{"compound": "trigonal Zr2TaNbTe8", "space_group": "P-3m1, #164", "system": "Te-site Se (site 1 of 4), substitution level 1/24", "method": "HSE06+D3(BJ)", "density of states within about 0.4 eV of the Fermi energy [states/eV per atom]": 0.394}